vacuum-separated ZrO<sub>2</sub> (-101) slab containing 8 cation layers and constructed from the monoclinic structure (space group P21/c), 1 added O (peroxo) per side per 35 Å² cell by PBEsol on r²SCAN+rVV10 geometries (remark: not checked against measurements) -> specific surface energy (mean of both faces, relative to the crystal and free O2 at 0 K) 1.38 J m-2, E<sub>form</sub> from bulk monoclinic P21/c and free molecular O<sub>2</sub> at 0 K 380.7 meV per cation, peroxide formation energy per added O, referenced to the clean slab and O<sub>2</sub> (negative = exothermic) 0.083 eV, unsigned vacuum potential jump ΔV<sub>vac</sub> between opposite faces 1.05 eV
V_O with 2 added H near the a-Al<sub>2</sub>O<sub>3</sub>/a-InGaZnO<sub>4</sub> interface, 1.5 Å deep in a-InGaZnO<sub>4</sub>, measured from interface 1 by HISS (remark: one site in one model; a nearby site is lower; a lower state of another sort isn't counted; a lower structure may be missing; the passivant doesn't stay bonded at the defect; includes a wider rearrangement of the stack; not checked against measurements) -> total binding energy with respect to 2 isolated H atoms (positive = stable), Fermi level at the a-InGaZnO<sub>4</sub> valence band edge 12.13 eV, binding energy of 2 H relative to free atoms (positive = bound), with the Fermi level at midgap of amorphous InGaZnO<sub>4</sub> 8.57 eV
amorphous WO<sub>3</sub> with 4.1 OH/nm² (model of the native oxide on W), reaction SiMe3(NMe2) → SiMe3* + NMe2* (SiMe3(NMe2) = (dimethylamino)trimethylsilane), 10 Pa gas pressure, 1.46 nm² cell by transition-state theory on r²SCAN+rVV10 (remark: this method missed its lab check on sticking probabilities; one patch of a glass that a learned potential made; with estimated vibrations) -> log10 of the first-order pre-exponential factor for reaction of the adsorbed species in s⁻¹ at 250 °C 14.2, log10 of the first-order rate constant for reaction of the adsorbed species, in s⁻¹, at 250 °C 4.7
gas-phase dissociative ionization e⁻ + Hnacnac → CH3NC(CH3)CHC(CH3)NH + CH3⁺ + 2 e⁻, parent molecule: N,N'-dimethyl-2,4-pentanediimine (enamine) by PBE0-D3(BJ)//ωB97X-D3(BJ) -> thermodynamic energy threshold E<sub>thr</sub> at 0 K 13.12 eV